Simulation summary

formula  symmetry  method  shear modulus [GPa]  Young's modulus [GPa]
NdSb  Fm-3m  r2SCAN+rVV10  37  93
Zr4SiC3  P63/mmc  r2SCAN  134  323
Ag3Te2  P-421m  r2SCAN+rVV10  9  26
YCuIn2  I4/mmm  r2SCAN+rVV10  46  115
NiPd3Si4  P21/m  r2SCAN  70  185
NaNi4P2  P42/mnm  r2SCAN  70  184
Y2AgZn16  R3m  r2SCAN  54  136
L12 TiCo3  Pm-3m  r2SCAN  65  177